Formula & Symmetry & System & Theory & Result \\
\hline
AuCuIn & I4mm & - & DFT-LDA & density of states within about 0.2 eV of the Fermi level 0.290 states/eV per atom; mean Fermi velocity 11.35 10⁵ m/s \\
CoZnSn & - & (100) surface slab, ca. 10 Å thick, in the ordered crystal's own setting, outermost Co sites occupied by Mn & DFT-LDA & density of states within about 0.2 eV of the Fermi level 0.656 states/eV per atom; spin polarisation near the Fermi level -7.30 %; largest spin moment on one atom 2.988 μB \\
RuPt$_{2}$ & I4/mmm & (001) facet, t$_{film}$ = 17.5 Å & HSE & density of states within about 0.2 eV of the Fermi level 0.925 states/eV per atom \\
K2IrBr6 & C2/m & (001) surface, 5.9 Å film & r²SCAN & density of states within about 0.2 eV of the Fermi level 0.469 states/eV per atom; spin polarisation near the Fermi level -86.14 %; largest spin moment on one atom 0.598 μB \\
Ag$_{8}$Cu & - & (100) surface slab, parent-cubic {731} orientation, thickness of about 9 Å, with replacement of the outermost silver by palladium & GGA-PBEsol & density of states within about 0.2 eV of the Fermi level 0.336 states/eV per atom \\
PtCu$_{2}$Al$_{2}$ & P3m1 & (11$\bar{2}$0) facet, t$_{film}$ = 8.1 Å & HSE & density of states within about 0.2 eV of the Fermi level 0.348 states/eV per atom \\
TiFeIrGa & F$\bar{4}$3m & (110) facet, t$_{film}$ = 8.4 Å & GGA-PBEsol & density of states within about 0.2 eV of the Fermi level 0.711 states/eV per atom; spin polarisation near the Fermi level -51.92 %; largest spin moment on one atom 1.739 μB \\
TiTaNi$_{2}$Si$_{2}$ & Amm2 & - & GGA-PBEsol & density of states within about 0.2 eV of the Fermi level 0.622 states/eV per atom; shear modulus (Hill average) 54.77 GPa; Young's modulus (Hill average) 148.9 GPa; Poisson's ratio (Hill average) 0.360; longitudinal speed of sound in a polycrystal 5.477 km/s; transverse speed of sound in a polycrystal 2.564 km/s \\
NiCu$_{2}$Al$_{2}$ & - & (0001) surface slab, ca. 10 Å thick, in the ordered crystal's own setting, outermost Al sites occupied by In & r²SCAN & density of states within about 0.2 eV of the Fermi level 0.598 states/eV per atom \\
Ta$_{2}$NbAsP$_{2}$ & Amm2 & - & r2SCAN+D3(BJ)-ATM+SOC & density of states within about 0.2 eV of the Fermi level 0.154 states/eV per atom \\
Rh2Pt & P-3m1 & (0001) surface, 19.9 Å film & HSE & density of states within about 0.2 eV of the Fermi level 1.050 states/eV per atom \\
PdNi$_{2}$B & Cmcm & (001) facet, t$_{film}$ = 13.3 Å & r2SCAN+rVV10 & density of states within about 0.2 eV of the Fermi level 0.605 states/eV per atom \\
MnFeGe & Pnma & (001) facet, t$_{film}$ = 11.2 Å & HISS & density of states within about 0.2 eV of the Fermi level 0.310 states/eV per atom; spin polarisation near the Fermi level 5.39 %; largest spin moment on one atom 4.107 μB \\
La$_{3}$Fe$_{2}$B$_{2}$N$_{3}$ & I4/mmm & (100) facet, t$_{film}$ = 7.3 Å & HSE & density of states within about 0.2 eV of the Fermi level 0.210 states/eV per atom; spin polarisation near the Fermi level 8.38 %; largest spin moment on one atom 2.929 μB \\
CaMgIn & P4/nmm & (100) surface, 4.4 Å film & BEEF-vdW & density of states within about 0.2 eV of the Fermi level 0.768 states/eV per atom \\
Co$_{3}$CuAl$_{4}$ & P2/m & (110) facet, t$_{film}$ = 9.2 Å & r²SCAN & density of states within about 0.2 eV of the Fermi level 0.586 states/eV per atom \\